DFT results

formula, case, theory, remark, result
a free-standing (001) film of 7 cation layers cut from polar orthorhombic (Pca21) Hf0.5Zr0.5O2, "polar axis c, Hf and Zr in alternate planes, bare, faces named by its polarization as cut", r2SCAN on r2SCAN+rVV10 geometries, "not checked against measurements; the film left that phase as it relaxed, and what it became depends on the search", slab energy in excess of the bulk crystal divided by the total area of both surfaces 1.639 J/m2; ΔE_tot w.r.t. the bulk P21/c phase 441.8 meV per cation; vacuum level difference between the polar faces (positive minus negative) 0.09 eV
Pca2_1 HfO2 (011) slab in vacuum (8 cation layers), "polar c axis, +3% in-plane biaxial strain, unpassivated, face labels refer to the polarization before relaxation", r2SCAN on r2SCAN+rVV10 geometries, "not checked against measurements; the film left that phase as it relaxed, and what it became depends on the search", "surface excess energy per unit area, averaged over both sides and referenced to the equally strained crystal 1.511 J/m2; total energy referenced to the zero-strain bulk monoclinic phase (space group P21/c) 581.6 meV per cation; vacuum level difference between the polar faces (positive minus negative) 0.00 eV"
Pca2_1 ZrO2 (011) slab in vacuum (8 cation layers), "polar c axis, +1.5% in-plane biaxial strain, unpassivated, face labels refer to the polarization before relaxation", LDA on r2SCAN+rVV10 geometries, "not checked against measurements; the film left that phase as it relaxed, and what it became depends on the search", "surface excess energy per unit area, averaged over both sides and referenced to the equally strained crystal 1.442 J/m2; total energy referenced to the zero-strain bulk monoclinic phase (space group P21/c) 517.4 meV per cation; vacuum level difference between the polar faces (positive minus negative) 0.01 eV"